First-principles data

Task: estimate the r²SCAN result for hexagonal Ga1 Ni3 Sc2 in P63/mmc.
Answer: 3d-projected local density of states at the Fermi level per eV per scandium atom 0.62, 3d-projected local density of states at the Fermi level per eV per nickel atom 0.49, 4s-projected local density of states at the Fermi level per eV per gallium atom 0.023 and 4p-projected local density of states at the Fermi level per eV per gallium atom 0.56

Task: estimate the r²SCAN result for hexagonal B6 V1 Zr2 in P6/mmm.
Answer: 4d-projected local density of states at the Fermi level per eV per zirconium atom 0.32, 3d-projected local density of states at the Fermi level per eV per vanadium atom 0.91 and 2p-projected local density of states at the Fermi level per eV per boron atom 0.062

Task: estimate the r²SCAN result for Co4Ni2Rh3 in C2/m.
Answer: 3d-projected local density of states at the Fermi level per eV per cobalt atom 0.93, 3d-projected local density of states at the Fermi level per eV per nickel atom 0.81 and 4d-projected local density of states at the Fermi level per eV per rhodium atom 0.85

Task: estimate the r²SCAN result for Mn2AlC in R3m.
Answer: 3d-projected local density of states at the Fermi level per eV per manganese atom 0.57, 3p-projected local density of states at the Fermi level per eV per aluminum atom 0.11 and 2p-projected local density of states at the Fermi level per eV per carbon atom 0.042

Q: What does r²SCAN+rVV10 give for monoclinic Pd1 Ra4 in P2/m?
A: The 6d-projected local density of states at the Fermi level per eV per radium atom is 0.59 and the 4d-projected local density of states at the Fermi level per eV per palladium atom is 0.044.

Q: What does r²SCAN give for orthorhombic In1 Ni2 Sc1 in Pmma?
A: The 3d-projected local density of states at the Fermi level per eV per scandium atom is 0.62, the 3d-projected local density of states at the Fermi level per eV per nickel atom is 0.78, the 5s-projected local density of states at the Fermi level per eV per indium atom is 0.049 and the 5p-projected local density of states at the Fermi level per eV per indium atom is 0.43.

Q: What does r²SCAN give for hexagonal Al2 Ni1 Zr6 in P-62m?
A: The 4d-projected local density of states at the Fermi level per eV per zirconium atom is 1.20, the 3d-projected local density of states at the Fermi level per eV per nickel atom is 0.35 and the 3p-projected local density of states at the Fermi level per eV per aluminum atom is 0.43.

Task: estimate the r²SCAN result for hexagonal La2 Ni1 P2 in P63/mmc.
Answer: 5d-projected local density of states at the Fermi level per eV per lanthanum atom 0.33, 4f-projected local density of states at the Fermi level per eV per lanthanum atom 0.027, 3d-projected local density of states at the Fermi level per eV per nickel atom 0.33 and 3p-projected local density of states at the Fermi level per eV per phosphorus atom 0.099

Q: What does r²SCAN+rVV10 give for monoclinic Bi1 Se2 Sn4 Te1 in P2/m?
A: The 4p-projected local density of states at the Fermi level per eV per selenium atom is 0.40.

Q: What does r²SCAN give for rhombohedral Ca7 In10 in R-3m?
A: The 3d-projected local density of states at the Fermi level per eV per calcium atom is 0.40, the 5s-projected local density of states at the Fermi level per eV per indium atom is 0.066 and the 5p-projected local density of states at the Fermi level per eV per indium atom is 0.28.

Q: What does r²SCAN+U give for tetragonal Fe1 O8 Sn1 Sr4 in P4/mmm?
A: The 4d-projected local density of states at the Fermi level per eV per strontium atom is 0.003, the 3d-projected local density of states at the Fermi level per eV per iron atom is 0.12, the 5s-projected local density of states at the Fermi level per eV per tin atom is 0.00, the 5p-projected local density of states at the Fermi level per eV per tin atom is 0.00 and the 2p-projected local density of states at the Fermi level per eV per oxygen atom is 0.052.

Task: estimate the r²SCAN+rVV10 result for HgCd4Po5 in R3m.
Answer: 5d-projected local density of states at the Fermi level per eV per mercury atom 0.002, 4d-projected local density of states at the Fermi level per eV per cadmium atom 0.00 and 6p-projected local density of states at the Fermi level per eV per polonium atom 0.010